Computed values

According to CHGNet 0.3.0 (machine-learned potential), silica (SiO2) in P6222, no. 180 (+1% uniaxial strain along [0001]) has a lowest zone-center optical phonon frequency (negative if imaginary) of 14.49 cm-1.
According to optB88-vdW, BiSb5Te6 in P3m1, no. 156 (remark: doubtful: it includes the strain energy of another functional's geometry) has an E_form of -0.10 eV atom⁻¹.
At the GW (G₀W₀@PBE) level, LiBS2 in R3m (at 8 GPa) shows a calculated electronic band gap of 1.89 eV.
At the WC level, MgCd2Zn2S5 in R3m, no. 160 shows an E_form of -0.86 eV atom⁻¹.